{"compound": "α-quartz silica", "system": "magnesium–sulfur complex (Mg_Si–S_O), charge -1, spin 1/2, about C1 symmetry, nucleus: S with 1 Si at 2.08 Å and 1 Mg at 2.53 Å, part of the defect and with the most spin", "method": "HSE06", "remark": "the sign means little, as η is near 1", "³³S nuclear quadrupole coupling constant [MHz]": -37.9, "EFG asymmetry parameter η": 0.95}
{"compound": "HZO", "space_group": "Pc", "system": "sulfur-for-oxygen substitution, polar orthorhombic phase, Hf and Zr in alternate (001) planes, charge +3, spin 1/2, on the O site with 2 Hf and 1 Zr at a mean 2.11 Å, about C1 symmetry, nucleus: S with 1 O at 1.64 Å, 1 Zr at 2.46 Å and 3 Hf at 2.51 to 3.03 Å, part of the defect and with the most spin", "method": "HSE06", "remark": "this charge is never the stable one", "³³S nuclear quadrupole coupling constant [MHz]": 48.5, "EFG asymmetry parameter η": 0.72, "spin-up minus spin-down electron count in the atom's Voronoi cell [electrons]": 0.444, "s contribution to the site's PAW-sphere spin magnetisation [electrons]": 0.027, "spin-up minus spin-down p occupation in the atom's PAW sphere [electrons]": 0.270, "d-orbital spin population in the atom's PAW sphere [electrons]": 0.019}
{"compound": "aluminum nitride", "system": "sulfur–vacancy complex (S_N–V_Al), charge 0, spin 1, about Cs symmetry, nucleus: S with 3 Al at 2.25 Å, part of the defect, 2.98 Å from the atom with the most spin", "method": "PBEsol on HSE06 geometries", "³³S nuclear quadrupole coupling constant [MHz]": 4.25, "spin-up minus spin-down electron count in the atom's Voronoi cell [electrons]": 0.102}
{"compound": "4H-SiC", "space_group": "P63mc", "system": "S on C's site next to vanadium (V, which isn't a vacancy) on Si's site, 4H polytype, charge 0, spin 3/2, on the quasi-cubic site of C and the quasi-cubic site of Si, about Cs symmetry, nucleus: S with 3 Si at 2.17 Å and 1 V at 2.30 Å, part of the defect, 2.3 Å from the atom with the most spin", "method": "DD-PBE0 on HSE06 geometries", "³³S nuclear quadrupole coupling constant [MHz]": 7.97, "spin-up minus spin-down electron count in the atom's Voronoi cell [electrons]": 0.075}